{"formula": "Fe1 S2 Se2 Ti2", "sg": "C2/m", "case": "(110) facet, slab thickness = 9.7 Å", "xc": "GGA-PBEsol", "remark": "doubtful", "density of states at the Fermi level [states/eV per atom]": 0.836}